Simulation summary

According to hybrid DFT (HSE06), RbLiZnF6 in P312 (keeping the RbLiHgF6 lattice) (remark: doubtful: a missing or small moment may come from starting with too little spin, or none) has a theoretical VBM–CBM gap of 0.00 eV.
At the WC+SOC level, TaRh2Al in P4/mmm shows a density of states within about 0.2 eV of the Fermi energy of 0.515 states/eV per atom and an average v_F of 5.769 10⁵ m/s.